| Compound | Space group | Functional | Result |
|---|---|---|---|
| Y16Zn7PdS32 (111) surface | P-43m | DFT-r2SCAN | surface energy γ 0.7 J/m^2 |
| Fe3Al2Ge | P63/mmc | r²SCAN+rVV10 | magnetic moment per atom 0.0 μB per atom |
| Cu7Zn4Ge | P1 | DFT-r2SCAN | bulk modulus B0 136 GPa |
| ZrMoN | P4/nmm | DFT-r2SCAN | elongation of the equilibrium crystal habit 1; ECS flatness 1.4; percentage of total facet area from the dominant form in the equilibrium morphology 54 %; mean specific surface energy of the Wulff polyhedron 1.86 J/m^2; formation energy of a 5 nm nanoparticle -1.043 eV/atom; sphericity of the equilibrium crystal shape 0.81 |
| TaNbS4 | Pm | r²SCAN+rVV10 | largest local moment 0.47 Bohr magnetons; volume magnetization μ0M 0.00 T; ferromagnetic stabilization energy relative to the lowest competing magnetic order -33 meV per magnetic atom |
| TaVO5 | Pnma | r²SCAN+U | magnetic moment per atom 0.0 μB per atom |
| Y2BeO4 | Pnma | DFT-HSE06 | formation energy from the elements -3.4 eV/atom |
| orthorhombic calcium titanium oxide (001) surface | Pnma | DFT-r2SCAN | Ead (intact H2, r2SCAN) -0.08 eV |